Relaxed structures from a DFT study of the etch step (*Si)3CH + HF(g) + HF(g) → (*Si)3CF + HF(g) + H2(g) (HF replacing H, with a second HF as the proton's relay) on 4H-SiC(000-1), with one H on each top C atom

They can include metastable forms, forms that only their symmetry keeps from distorting, and reference structures, such as a clean host or a free molecule. Many lattices were held, and may come from another functional. Learned potentials proposed many of the starting structures, and made any amorphous part.

A slab (48 C, 2 F, 26 H and 48 Si atoms), relaxed in r2SCAN+rVV10 with the first 36 atoms held:
124
Lattice="10.6518 0 0 -5.3259 9.2248 0 0 0 27.5" pbc="T T F"
H 0 0 6
H 5.326 0 6
H 2.663 1.537 6
H 7.989 1.537 6
H 0 3.075 6
H 5.326 3.075 6
H -2.663 4.612 6
H 2.663 4.612 6
H 0 6.15 6
H 5.326 6.15 6
H -2.663 7.687 6
H 2.663 7.687 6
Si 0 0 7.491
Si 5.326 0 7.491
Si 2.663 1.537 7.491
Si 7.989 1.537 7.491
Si 0 3.075 7.491
Si 5.326 3.075 7.491
Si -2.663 4.612 7.491
Si 2.663 4.612 7.491
Si 0 6.15 7.491
Si 5.326 6.15 7.491
Si -2.663 7.687 7.491
Si 2.663 7.687 7.491
C 3.551 0 8.114
C 8.877 0 8.114
C 0.888 1.537 8.114
C 6.214 1.537 8.114
C -1.775 3.075 8.114
C 3.551 3.075 8.114
C 0.888 4.612 8.114
C 6.213 4.612 8.114
C -1.775 6.15 8.114
C 3.551 6.15 8.114
C -4.438 7.687 8.114
C 0.888 7.687 8.114
Si 3.551 0 10.004
Si 8.877 0 10.005
Si 0.888 1.537 10.005
Si 6.214 1.537 10.005
Si -1.776 3.075 10.005
Si 3.551 3.075 10.005
Si 0.888 4.612 10.005
Si 6.214 4.612 10.005
Si -1.776 6.15 10.005
Si 3.55 6.15 10.004
Si -4.439 7.688 10.005
Si 0.888 7.687 10.005
C 0 0.001 10.641
C 5.326 0 10.638
C 2.663 1.537 10.638
C 7.99 1.538 10.64
C -0.001 3.075 10.64
C 5.327 3.075 10.639
C -2.662 4.612 10.64
C 2.663 4.612 10.638
C 0 6.149 10.64
C 5.325 6.15 10.638
C -2.663 7.688 10.638
C 2.663 7.687 10.638
Si 5.325 0 12.521
Si 2.664 1.536 12.521
Si 7.989 1.538 12.524
Si 0 3.075 12.523
Si 5.325 3.075 12.523
Si -2.663 4.612 12.523
Si 2.664 4.614 12.521
Si 5.325 6.15 12.521
Si 0.001 6.15 12.523
Si -2.663 7.688 12.521
Si 2.664 7.687 12.521
Si -5.325 9.224 12.524
C 7.101 -0.001 13.149
C 1.776 3.075 13.149
C -3.551 6.151 13.147
C 1.775 0 13.153
C -0.888 1.539 13.159
C 4.438 1.537 13.152
C 7.102 3.075 13.156
C -0.887 4.611 13.158
C 4.438 4.612 13.152
C 1.775 6.15 13.153
C -0.888 7.687 13.152
C 4.438 7.687 13.154
Si 4.439 1.539 15.045
Si 1.781 3.075 15.035
Si 7.092 3.077 15.047
Si -0.886 4.622 15.048
Si 4.439 4.612 15.045
Si 1.777 6.15 15.044
Si 7.097 6.153 15.034
Si -0.888 7.689 15.044
Si 4.439 7.683 15.047
Si -3.55 9.223 15.044
Si 1.773 9.221 15.037
Si 9.766 1.528 15.05
C 5.326 0.001 15.638
C 2.661 1.538 15.637
C 7.986 1.536 15.643
C 5.322 3.075 15.642
C -2.664 4.617 15.636
C 2.662 4.611 15.637
C 5.327 6.147 15.639
C 0.002 6.154 15.643
C -2.663 7.685 15.637
C 2.663 7.688 15.638
C -5.324 9.221 15.644
C 0 3.075 15.651
H 5.329 0 16.741
H 2.664 1.543 16.74
H 7.946 1.48 16.744
H 0.114 3.077 16.75
H 5.33 3.09 16.745
H 2.667 4.608 16.74
H 7.937 4.683 16.735
H 5.341 6.134 16.742
H 0.003 6.158 16.746
H -2.669 7.679 16.74
H 2.66 7.69 16.741
H -5.321 9.215 16.747
H -1.571 3.068 17.51
F -1.756 3.08 18.429
H 7.349 3.758 18.75
F 6.512 4.172 18.781

A slab (48 C, 2 F, 26 H and 48 Si atoms), relaxed in r2SCAN+rVV10 with the first 36 atoms held:
124
Lattice="10.6518 0 0 -5.3259 9.2248 0 0 0 27.5" pbc="T T F"
H 0 0 6
H 5.326 0 6
H 2.663 1.537 6
H 7.989 1.537 6
H 0 3.075 6
H 5.326 3.075 6
H -2.663 4.612 6
H 2.663 4.612 6
H 0 6.15 6
H 5.326 6.15 6
H -2.663 7.687 6
H 2.663 7.687 6
Si 0 0 7.491
Si 5.326 0 7.491
Si 2.663 1.537 7.491
Si 7.989 1.537 7.491
Si 0 3.075 7.491
Si 5.326 3.075 7.491
Si -2.663 4.612 7.491
Si 2.663 4.612 7.491
Si 0 6.15 7.491
Si 5.326 6.15 7.491
Si -2.663 7.687 7.491
Si 2.663 7.687 7.491
C 3.551 0 8.114
C 8.877 0 8.114
C 0.888 1.537 8.114
C 6.214 1.537 8.114
C -1.775 3.075 8.114
C 3.551 3.075 8.114
C 0.888 4.612 8.114
C 6.213 4.612 8.114
C -1.775 6.15 8.114
C 3.551 6.15 8.114
C -4.438 7.687 8.114
C 0.888 7.687 8.114
Si 3.551 0 10.005
Si 8.877 0 10.004
Si 0.888 1.537 10.005
Si 6.213 1.537 10.005
Si -1.775 3.075 10.005
Si 3.551 3.075 10.004
Si 0.888 4.612 10.005
Si 6.214 4.612 10.005
Si -1.775 6.15 10.005
Si 3.551 6.15 10.005
Si -4.438 7.687 10.005
Si 0.888 7.687 10.005
C 0 0 10.638
C 5.326 -0.001 10.641
C 2.663 1.538 10.639
C 7.989 1.537 10.638
C 0 3.076 10.64
C 5.325 3.075 10.638
C -2.662 4.613 10.64
C 2.663 4.612 10.638
C -0.001 6.15 10.64
C 5.327 6.15 10.639
C -2.662 7.687 10.64
C 2.663 7.687 10.638
Si 5.326 0.001 12.525
Si 10.651 0 12.522
Si 2.664 1.538 12.522
Si 7.989 1.537 12.521
Si 0.001 3.074 12.523
Si 5.325 3.075 12.521
Si -2.663 4.612 12.524
Si 2.664 4.611 12.521
Si 0 6.15 12.523
Si 5.325 6.15 12.523
Si -2.663 7.687 12.524
Si 2.664 7.688 12.521
C 1.775 0 13.15
C 7.101 3.074 13.147
C 1.776 6.15 13.149
C 7.101 0 13.153
C -0.888 1.538 13.152
C 4.438 1.537 13.154
C 1.775 3.075 13.153
C -0.887 4.613 13.158
C 4.438 4.612 13.152
C -3.55 6.15 13.156
C -0.888 7.686 13.16
C 4.438 7.687 13.153
Si 1.773 0.003 15.037
Si 7.102 0.001 15.045
Si 4.439 1.541 15.047
Si 9.763 1.536 15.043
Si 1.777 3.074 15.044
Si 7.098 3.072 15.034
Si -0.886 4.603 15.048
Si 4.439 4.613 15.045
Si 1.781 6.15 15.035
Si 7.092 6.148 15.048
Si 4.439 7.685 15.046
Si -0.886 7.696 15.051
C 0 0 15.638
C 5.328 0.004 15.645
C 2.663 1.536 15.639
C 7.989 1.54 15.637
C 0.002 3.071 15.643
C 5.328 3.077 15.639
C 2.661 4.613 15.638
C 7.988 4.608 15.637
C 5.322 6.15 15.644
C -2.666 7.689 15.644
C 2.661 7.687 15.638
C 0.001 6.149 15.651
H 0.002 0.002 16.74
H 5.331 0.01 16.748
H 2.66 1.535 16.742
H 7.984 1.546 16.74
H 0.003 3.066 16.746
H 5.342 3.09 16.741
H 7.938 4.541 16.735
H 2.666 4.617 16.74
H 0.113 6.147 16.75
H 5.33 6.134 16.747
H -2.705 7.746 16.746
H 2.663 7.682 16.741
H -1.581 6.161 17.502
F -1.748 6.145 18.425
F 6.544 5.019 18.794
H 7.382 5.434 18.762

A slab (48 C, 2 F, 26 H and 48 Si atoms), relaxed in r2SCAN+rVV10 with the first 36 atoms held:
124
Lattice="10.6518 0 0 -5.3259 9.2248 0 0 0 27.5" pbc="T T F"
H 0 0 6
H 5.326 0 6
H 2.663 1.537 6
H 7.989 1.537 6
H 0 3.075 6
H 5.326 3.075 6
H -2.663 4.612 6
H 2.663 4.612 6
H 0 6.15 6
H 5.326 6.15 6
H -2.663 7.687 6
H 2.663 7.687 6
Si 0 0 7.491
Si 5.326 0 7.491
Si 2.663 1.537 7.491
Si 7.989 1.537 7.491
Si 0 3.075 7.491
Si 5.326 3.075 7.491
Si -2.663 4.612 7.491
Si 2.663 4.612 7.491
Si 0 6.15 7.491
Si 5.326 6.15 7.491
Si -2.663 7.687 7.491
Si 2.663 7.687 7.491
C 3.551 0 8.114
C 8.877 0 8.114
C 0.888 1.537 8.114
C 6.214 1.537 8.114
C -1.775 3.075 8.114
C 3.551 3.075 8.114
C 0.888 4.612 8.114
C 6.213 4.612 8.114
C -1.775 6.15 8.114
C 3.551 6.15 8.114
C -4.438 7.687 8.114
C 0.888 7.687 8.114
Si 3.55 0 10.004
Si 8.877 0 10.005
Si 0.888 1.537 10.005
Si 6.214 1.537 10.005
Si -1.775 3.075 10.005
Si 3.551 3.075 10.005
Si 0.888 4.612 10.005
Si 6.214 4.612 10.005
Si -1.776 6.149 10.005
Si 3.551 6.149 10.004
Si -4.439 7.688 10.005
Si 0.887 7.687 10.005
C 0 0.001 10.64
C 5.326 0 10.638
C 2.663 1.537 10.638
C 7.989 1.538 10.64
C -0.001 3.074 10.64
C 5.327 3.075 10.64
C -2.663 4.612 10.64
C 2.663 4.612 10.638
C 0 6.149 10.639
C 5.326 6.15 10.638
C -2.663 7.687 10.638
C 2.663 7.687 10.638
Si 0 -0.001 12.524
Si 5.323 0 12.52
Si 2.663 1.537 12.522
Si 7.989 1.537 12.523
Si 0 3.075 12.524
Si 5.325 3.075 12.524
Si -2.662 4.612 12.524
Si 2.663 4.613 12.521
Si 5.325 6.15 12.522
Si 0 6.15 12.523
Si -2.663 7.688 12.521
Si 2.663 7.685 12.52
C 7.1 -0.001 13.147
C 1.776 3.075 13.149
C -3.551 6.15 13.15
C 1.775 0 13.153
C 4.438 1.537 13.153
C 9.763 1.538 13.16
C 7.102 3.074 13.16
C -0.888 4.612 13.155
C 4.438 4.612 13.154
C 1.776 6.15 13.151
C -0.888 7.688 13.151
C 4.438 7.687 13.153
Si 4.436 1.537 15.044
Si 1.779 3.076 15.038
Si -0.882 4.62 15.048
Si 4.435 4.614 15.046
Si 1.773 6.15 15.043
Si -3.552 6.154 15.038
Si -0.886 7.686 15.043
Si 4.438 7.686 15.044
Si -3.548 9.224 15.045
Si 1.771 9.218 15.031
Si -0.88 1.532 15.051
Si 7.092 3.079 15.052
C 5.328 0.001 15.636
C 2.662 1.538 15.638
C 7.987 1.535 15.65
C 0.003 3.075 15.642
C 5.321 3.075 15.645
C -2.663 4.616 15.644
C 2.66 4.613 15.639
C 5.327 6.149 15.639
C 0.002 6.154 15.639
C -2.662 7.686 15.638
C 2.663 7.689 15.636
C -5.324 9.221 15.645
H 7.924 1.414 16.746
H 2.662 1.542 16.741
H 0.068 3.09 16.743
H 5.314 3.075 16.748
H 2.648 4.612 16.742
H -2.684 4.678 16.745
H 0.005 6.14 16.741
H 5.33 6.151 16.742
H -2.66 7.681 16.741
H 2.654 7.689 16.738
H -5.32 9.216 16.748
H 0.006 9.22 16.739
H 8.681 2.826 17.518
F 8.768 2.986 18.439
H -0.75 4.209 18.761
F -0.091 4.872 18.812

A slab (48 C, 2 F, 26 H and 48 Si atoms), relaxed in r2SCAN+rVV10 with the first 36 atoms held:
124
Lattice="10.6518 0 0 -5.3259 9.2248 0 0 0 27.5" pbc="T T F"
H 0 0 6
H 5.326 0 6
H 2.663 1.537 6
H 7.989 1.537 6
H 0 3.075 6
H 5.326 3.075 6
H -2.663 4.612 6
H 2.663 4.612 6
H 0 6.15 6
H 5.326 6.15 6
H -2.663 7.687 6
H 2.663 7.687 6
Si 0 0 7.491
Si 5.326 0 7.491
Si 2.663 1.537 7.491
Si 7.989 1.537 7.491
Si 0 3.075 7.491
Si 5.326 3.075 7.491
Si -2.663 4.612 7.491
Si 2.663 4.612 7.491
Si 0 6.15 7.491
Si 5.326 6.15 7.491
Si -2.663 7.687 7.491
Si 2.663 7.687 7.491
C 3.551 0 8.114
C 8.877 0 8.114
C 0.888 1.537 8.114
C 6.214 1.537 8.114
C -1.775 3.075 8.114
C 3.551 3.075 8.114
C 0.888 4.612 8.114
C 6.213 4.612 8.114
C -1.775 6.15 8.114
C 3.551 6.15 8.114
C -4.438 7.687 8.114
C 0.888 7.687 8.114
Si 3.551 0 10.005
Si 8.877 0 10.004
Si 0.887 1.537 10.005
Si 6.214 1.537 10.005
Si -1.775 3.075 10.005
Si 3.55 3.075 10.004
Si 0.888 4.613 10.005
Si 6.214 4.612 10.005
Si -1.775 6.15 10.005
Si 3.551 6.149 10.005
Si -4.438 7.688 10.005
Si 0.888 7.687 10.005
C 0 0 10.638
C 5.326 -0.001 10.64
C 2.663 1.538 10.638
C 7.989 1.537 10.637
C 0 3.076 10.639
C 5.325 3.075 10.637
C -2.662 4.613 10.639
C 2.664 4.612 10.638
C 0 6.15 10.64
C 5.327 6.15 10.639
C -2.662 7.687 10.64
C 2.663 7.687 10.638
Si -0.001 0 12.521
Si 5.327 0 12.523
Si 2.664 1.538 12.521
Si 7.989 1.536 12.52
Si 0.001 3.074 12.522
Si 5.325 3.074 12.52
Si -2.663 4.612 12.523
Si 2.664 4.612 12.521
Si 0 6.15 12.523
Si 5.326 6.15 12.523
Si -2.663 7.687 12.522
Si 2.664 7.688 12.521
C 1.775 0 13.149
C 7.101 3.074 13.145
C 1.776 6.15 13.149
C 7.102 0 13.153
C -0.887 1.537 13.151
C 4.438 1.537 13.153
C 1.776 3.075 13.152
C -0.887 4.613 13.155
C 4.439 4.612 13.152
C -3.549 6.15 13.156
C -0.888 7.686 13.157
C 4.439 7.687 13.152
Si 1.773 0.004 15.036
Si 7.103 0.002 15.044
Si 4.44 1.54 15.045
Si 9.764 1.536 15.043
Si 1.776 3.074 15.043
Si 7.099 3.07 15.031
Si -0.885 4.605 15.045
Si 4.438 4.611 15.044
Si 1.78 6.15 15.037
Si 7.093 6.148 15.046
Si -0.883 7.694 15.048
Si 4.438 7.688 15.044
C 0.002 -0.001 15.637
C 5.328 0.003 15.642
C 2.664 1.536 15.637
C 7.989 1.54 15.635
C 0.002 3.072 15.641
C 5.329 3.076 15.636
C 2.662 4.612 15.637
C 7.987 4.609 15.633
C 0.002 6.149 15.643
C 5.323 6.149 15.643
C -2.664 7.688 15.645
C 2.662 7.687 15.638
H 0.004 0.002 16.74
H 5.332 0.007 16.745
H 2.662 1.535 16.74
H 7.983 1.556 16.738
H -0.002 3.07 16.744
H 5.347 3.08 16.739
H 7.936 4.515 16.729
H 2.662 4.614 16.74
H 0.076 6.148 16.744
H 5.322 6.145 16.746
H 2.662 7.685 16.741
H -2.705 7.759 16.746
H -1.806 6.158 17.517
F -1.817 6.116 18.453
H -2.723 4.73 18.939
F 7.432 3.94 18.99

A slab (48 C, 2 F, 26 H and 48 Si atoms), relaxed in r2SCAN+rVV10 with the first 36 atoms held:
124
Lattice="10.6518 0 0 -5.3259 9.2248 0 0 0 27.5" pbc="T T F"
H 0 0 6
H 5.326 0 6
H 2.663 1.537 6
H 7.989 1.537 6
H 0 3.075 6
H 5.326 3.075 6
H -2.663 4.612 6
H 2.663 4.612 6
H 0 6.15 6
H 5.326 6.15 6
H -2.663 7.687 6
H 2.663 7.687 6
Si 0 0 7.491
Si 5.326 0 7.491
Si 2.663 1.537 7.491
Si 7.989 1.537 7.491
Si 0 3.075 7.491
Si 5.326 3.075 7.491
Si -2.663 4.612 7.491
Si 2.663 4.612 7.491
Si 0 6.15 7.491
Si 5.326 6.15 7.491
Si -2.663 7.687 7.491
Si 2.663 7.687 7.491
C 3.551 0 8.114
C 8.877 0 8.114
C 0.888 1.537 8.114
C 6.214 1.537 8.114
C -1.775 3.075 8.114
C 3.551 3.075 8.114
C 0.888 4.612 8.114
C 6.213 4.612 8.114
C -1.775 6.15 8.114
C 3.551 6.15 8.114
C -4.438 7.687 8.114
C 0.888 7.687 8.114
Si 3.551 0 10.005
Si 8.876 0 10.004
Si 0.887 1.538 10.004
Si 6.213 1.537 10.005
Si -1.775 3.075 10.005
Si 3.551 3.075 10.004
Si 0.888 4.613 10.005
Si 6.214 4.612 10.005
Si -1.775 6.149 10.005
Si 3.551 6.15 10.005
Si -4.438 7.687 10.005
Si 0.888 7.687 10.005
C 0 0 10.637
C 5.326 -0.001 10.64
C 2.663 1.538 10.637
C 7.989 1.537 10.638
C 0 3.076 10.638
C 5.326 3.075 10.638
C -2.663 4.613 10.64
C 2.663 4.613 10.638
C 5.327 6.15 10.64
C -0.001 6.15 10.64
C -2.662 7.686 10.64
C 2.663 7.687 10.638
Si 5.327 0 12.524
Si 10.65 0 12.519
Si 2.664 1.539 12.52
Si 7.989 1.537 12.521
Si 0 3.075 12.522
Si 5.326 3.075 12.521
Si -2.662 4.612 12.523
Si 2.664 4.612 12.521
Si 0 6.149 12.524
Si 5.325 6.15 12.524
Si -2.663 7.687 12.523
Si 2.663 7.688 12.522
C 1.775 0.001 13.146
C -0.888 1.537 13.15
C 7.101 3.074 13.148
C 1.776 6.15 13.15
C 7.101 0 13.153
C 4.438 1.537 13.153
C 1.776 3.075 13.15
C -0.888 4.613 13.155
C 4.439 4.612 13.153
C -3.549 6.151 13.159
C -0.889 7.687 13.16
C 4.438 7.687 13.152
Si 1.771 0.007 15.029
Si 7.104 0.002 15.046
Si -0.886 1.539 15.042
Si 4.439 1.539 15.044
Si 1.774 3.074 15.042
Si 7.101 3.071 15.037
Si -0.884 4.604 15.047
Si 4.436 4.611 15.044
Si 1.779 6.149 15.038
Si 4.437 7.689 15.043
Si 7.092 6.145 15.05
Si -0.879 7.693 15.051
C 0.002 -0.001 15.635
C 5.329 0.004 15.644
C 2.663 1.535 15.635
C 7.991 1.539 15.637
C 0.003 3.071 15.637
C 5.327 3.075 15.637
C 2.662 4.611 15.637
C 7.988 4.609 15.641
C 0.003 6.148 15.643
C 5.321 6.15 15.643
C -2.665 7.69 15.649
C 2.662 7.686 15.638
H 0.006 0.008 16.738
H 5.333 0.009 16.747
H 2.655 1.534 16.738
H 7.997 1.55 16.74
H -0.009 3.075 16.738
H 5.331 3.074 16.74
H 7.968 4.544 16.741
H 2.656 4.611 16.74
H 0.062 6.135 16.745
H 5.315 6.15 16.746
H 2.663 7.684 16.741
H -2.739 7.816 16.744
H -1.949 6.468 17.515
F -1.843 6.292 18.431
H -1.305 4.71 18.733
F -1.025 3.819 18.78
